Cl at the (20-21)[1-210] symmetric tilt grain boundary in hcp Ru, substituting for Ru, 4.18 solute atoms per nm² by PBEsol + Landauer transport (remark: the same calculation in r2SCAN missed its lab check on pure metals' clean boundaries; the solute changed the boundary's structure; may not be converged) → specific resistance added to the clean boundary's 0.232 fΩ m², specific resistance 0.704 fΩ m², mean electron reflection probability 51.3 %, Landauer conductance per area 0.7278 ×10¹⁵ S/m²